Calculated properties

Compound  Symmetry  System  Method  Remark  Result  observed
Nb2Mg2O7  C2/m, monoclinic  -  DFT (PBEsol)  -  ΔHf -2.8 eV/atom  -
Na3Fr2Br5  C2/m, monoclinic  -  DFT (PBEsol)  -  bulk modulus K 16 GPa  -
alpha-PbO2-type GeO2  Pbcn  +3.6% shear strain between [001] and [010]  PET-OMAD-S (machine-learned potential)  without LO-TO splitting  maximum zone-center phonon frequency (no LO-TO splitting) 782 1/cm  unstrained GeO2 (rutile, P42/mnm): highest zone-centre phonon 870 cm⁻¹ (single crystal, B2g, Raman)
ZrSrO2Se  P4mm, tetragonal  -  DFT (PBEsol)  -  Debye characteristic temperature from elastic data 338.6 K  -
Zr4Ti2B3C  C2, monoclinic  -  WC  -  ΔHf -0.5 eV/atom  -
L11 AgPd  -  -  RPA@r2SCAN  -  ΔHf -0.1 eV/atom  -
TeSe3O8  Ama2, orthorhombic  -  HSE06+D3(BJ)  -  ΔHf -0.7 eV/atom  -
LuPd  Cmcm  -  r2SCAN meta-GGA  -  ΔHf -1.0 eV/atom  -